crystal	space group	case	theory	remark	result
Hf5Si3	P63/mcm	Sb_Si, 1 of 12 replaced	optB86b-vdW	-	density of states N(E) averaged over approximately E_F ± 0.4 eV 0.523 states/eV per atom
Hf2Zr2TaS10	P-3m1	Va_Zr^{×}, calculated in a cell of 45 atoms	r2SCAN+D3(BJ)-ATM	-	density of states N(E) averaged over approximately E_F ± 0.4 eV 0.365 states/eV per atom
Sr3In11	C2/m	K_Sr (12-fold site), 1 of 6 replaced	rMS-RPBEl	-	density of states N(E) averaged over approximately E_F ± 0.4 eV 0.378 states/eV per atom
CaHfPd6	P4/mmm	Na_Ca, 1 of 4 replaced	r2SCAN+SOC	-	density of states N(E) averaged over approximately E_F ± 0.4 eV 0.600 states/eV per atom
ScTe	P63/mmc	-	revTPSS	-	density of states N(E) averaged over approximately E_F ± 0.4 eV 0.619 states/eV per atom
CaMg2Y3	P4/mmm	-	GGA-PBEsol	-	density of states N(E) averaged over approximately E_F ± 0.4 eV 1.174 states/eV per atom
epsilon carbide (Fe3C)	-	B_i^{×}, calculated in a cell of 24 atoms	r²SCAN	-	density of states N(E) averaged over approximately E_F ± 0.4 eV 0.559 states/eV per atom; spin polarisation near the Fermi level -49.33 %; net spin magnetization integrated over the cell 40.34 Bohr magnetons; highest spin magnetic moment among all atomic sites 2.501 Bohr magnetons
TaW4Mo	P21/m	-	r²SCAN	-	density of states N(E) averaged over approximately E_F ± 0.4 eV 0.395 states/eV per atom
Ti4MnIr	P4/mmm	Ru_Ir, 1 of 4 replaced	r²SCAN	-	density of states N(E) averaged over approximately E_F ± 0.4 eV 1.059 states/eV per atom; spin polarisation near the Fermi level -23.37 %; highest spin magnetic moment among all atomic sites 1.627 Bohr magnetons
TiNb3C2As2	P3m1	Ag substituting for Ti, 1 in 4	r²SCAN	-	density of states N(E) averaged over approximately E_F ± 0.4 eV 0.315 states/eV per atom
L12 TiAl3	Pm-3m	W substituting for Ti, 12.5% W	GGA-PBEsol	-	density of states N(E) averaged over approximately E_F ± 0.4 eV 0.596 states/eV per atom
Mg5Y6Bi	Immm	neutral Y vacancy (next to 1 Bi, 7 Mg and 6 Y), 24-atom cell	GGA-PBEsol	-	density of states N(E) averaged over approximately E_F ± 0.4 eV 0.924 states/eV per atom
MgCu2O3	Pmmn	Bi substituting for Cu, 25% Bi	optB88-vdW	-	density of states N(E) averaged over approximately E_F ± 0.4 eV 0.360 states/eV per atom
Au2Ag7	P-31m	In_Ag (next to 10 Ag and 2 Au), 1 of 21 replaced	HSE	doubtful	density of states N(E) averaged over approximately E_F ± 0.4 eV 0.282 states/eV per atom
Sc2Rh5ZnB2	P4/mbm	-	r2SCAN+SOC	-	density of states N(E) averaged over approximately E_F ± 0.4 eV 0.353 states/eV per atom
AuAg2Sn	I-4m2	-	HISS	-	density of states N(E) averaged over approximately E_F ± 0.4 eV 0.195 states/eV per atom